Computed values

[DFT-HSE06] O vacancy near the interface in Hf0.5Zr0.5O2/SiO2/Si(001), 0.1 Å into the amorphous SiO2 from interface 2, the first interface of SiO2 with Hf0.5Zr0.5O2, total charge 0, reaction: the O vacancy + H2 → 2 H on its cations (remark: one path at one site in one model; not checked against measurements): forward activation energy = 0.41 eV, activation energy for the reverse reaction, Ea,r = 2.56 eV, reaction energy, ΔE = -2.16 eV
[DFT-HSE06] vacant O site near the boundary between non-crystalline SiO2 and non-crystalline InGaZnO4, 0.7 Å into the amorphous InGaZnO4 from interface 2, total charge +2, reaction: H in the O vacancy + H on a nearby anion → the vacancy + H2 (remark: one path at one site in one model; may include a change elsewhere in the stack; not checked against measurements): forward activation energy = 1.72 eV, activation energy for the reverse reaction, Ea,r = 0.58 eV, reaction energy, ΔE = 1.14 eV
[DFT-r2SCAN] •C≡Si3 defect near the interface of SiO2 on polar-face 4H-SiC in model 4, 0.8 Å into the 4H-SiC from interface 2, the C face, (000-1), of 4H-SiC against SiO2, total charge 0, reaction: C• + H2 → C-H + H (remark: one path at one site in one model; the same calculation in HSE06 missed its lab check): forward activation energy = 0.12 eV
[HISS] SiO2/Si(001), Si dangling bond (backed by three Si, a model of the Pb1 centre) near the interface, 0.6 Å into the Si from interface 2, total charge 0, reaction: Si-H + H′2 → Si-H′ + HH′ (remark: one path at one site in one model; the same calculation in HSE06 missed its lab check): forward activation energy = 2.72 eV, activation energy for the reverse reaction, Ea,r = 2.90 eV, reaction energy, ΔE = -0.18 eV
[RPBE] •N≡Ga3 center near the interface of Al2O3 on GaN(0001), 1.1 Å into the GaN from interface 2, the N face, (000-1), of GaN against Al2O3, total charge 0, reaction: among the atoms of N• + H2, a step that breaks N-H and forms N-H (remark: one path at one site in one model; a more direct path may be much lower; not checked against measurements): forward activation energy = 0.53 eV, activation energy for the reverse reaction, Ea,r = 0.53 eV
[DFT-r2SCAN] defect-free O site near the all-amorphous interface of Al2O3 on InGaZnO4, 3.2 Å into the amorphous Al2O3 from interface 1, total charge +1, reaction: O-H → H on another O, sought towards the channel's middle (remark: one path at one site in one model; not checked against measurements): forward activation energy = 0.83 eV
[DFT-HSE06] Si dangling bond (back-bonded to two Ge and one Si) near the HfO2/SiO2/Si0.75Ge0.25(001) interface with Si0.75Ge0.25 strained to Si, 0.6 Å into the Si0.75Ge0.25 from interface 4, the lower (001) face of Si0.75Ge0.25 against SiO2, total charge 0, reaction: Si-F + H2O → Si-OH + HF (remark: one path at one site in one model; not checked against measurements): forward activation energy = 1.64 eV, activation energy for the reverse reaction, Ea,r = 1.34 eV, reaction energy, ΔE = 0.29 eV
[DFT-r2SCAN] silicon dangling bond with two Si neighbors and one O neighbor, near the interface between Si(001) and Al2O3, 0.6 Å into the Si from interface 2, the lower (001) face of Si against Al2O3, total charge +1, reaction: Si-H + H in a bond of the channel → bare Si + H2 (remark: one path at one site in one model; the same calculation in HSE06 missed its lab check): forward activation energy = 0.99 eV, activation energy for the reverse reaction, Ea,r = 0.86 eV, reaction energy, ΔE = 0.13 eV
[DFT-r2SCAN] a Si dangling bond (backed by two Si and one O) near the interface of HfO2/SiO2 on Si(001), 0.6 Å into the Si from interface 1, the upper (001) face of Si against SiO2, total charge 0, reaction: Si-Cl + H2O → Si-OH + HCl (remark: one path at one site in one model; the bonds that change differ from those named; not checked against measurements): forward activation energy = 0.48 eV, activation energy for the reverse reaction, Ea,r = 3.18 eV, reaction energy, ΔE = -2.70 eV
[RPBE] regular Si-O bond near the interface of monoclinic HfO2(001) on amorphous SiO2, 0.6 Å into the amorphous SiO2 from interface 1, total charge 0, reaction: Si-O + H2O → Si-OH + H-O (remark: one path at one site in one model; the bonds that change differ from those named; not checked against measurements): forward activation energy = 1.63 eV, activation energy for the reverse reaction, Ea,r = 1.59 eV, reaction energy, ΔE = 0.04 eV
[DFT-r2SCAN] vacant O site near the boundary between non-crystalline Al2O3 and non-crystalline InGa3Zn2O8, 5.1 Å into the amorphous Al2O3 from interface 2, total charge +2, reaction: H in the O vacancy + H on a nearby anion → the vacancy + H2 (remark: one path at one site in one model; the reactants have a lower arrangement; not checked against measurements): forward activation energy = 0.67 eV, reaction energy, ΔE = 0.65 eV
[LC-ωPBE] Ge•(Si₂Ge) dangling bond near the relaxed Si0.25Ge0.75(001)/SiO2 boundary, 1.4 Å into the Si0.25Ge0.75 from interface 1, total charge 0, reaction: Ge• + HF → Ge-F + H (remark: one path at one site in one model; the released atom ends up bonded, not free; not checked against measurements): forward activation energy = 1.85 eV
[DFT-HSE06] an O vacancy near the interface of amorphous Al2O3 on amorphous In3GaZn2O8, 2.2 Å into the amorphous Al2O3 from interface 1, total charge +1, reaction: H in the O vacancy → the vacancy + H on a nearby anion (remark: one path at one site in one model; an end point may not be fully relaxed; more than one step, with one saddle converged; the path dips below its start; the reactants have a lower arrangement; not checked against measurements): forward activation energy = 2.74 eV
[HISS] vacant O site near the boundary between non-crystalline Al2O3 and non-crystalline InGaZn4O7, 0.7 Å into the amorphous Al2O3 from interface 1, total charge +2, reaction: H in the O vacancy + H on a nearby anion → the vacancy + H2 (remark: one path at one site in one model; the H2 is bound to the site; the reactants have a lower arrangement; not checked against measurements): forward activation energy = 0.02 eV, reaction energy, ΔE = -0.72 eV
[DFT-HSE06] defect-free O site near the all-amorphous interface of HfO2 on InGa3Zn2O8, 5.5 Å into the amorphous HfO2 from interface 2, total charge +1, reaction: O-H → H on another O, sought towards the channel's middle (remark: one path at one site in one model; not checked against measurements): forward activation energy = 0.03 eV, activation energy for the reverse reaction, Ea,r = 0.70 eV, reaction energy, ΔE = -0.67 eV
[LC-ωPBE] Si dangling bond back-bonded to two N and one O near the Si4O5N2/Si(001) interface, 1.9 Å into the amorphous Si4O5N2 from interface 1, total charge 0, reaction: Si• + H2O → Si-OH + H (remark: one path at one site in one model; an end point may not be fully relaxed; more than one step, with one saddle converged; the path dips below its start; not checked against measurements): forward activation energy = 0.85 eV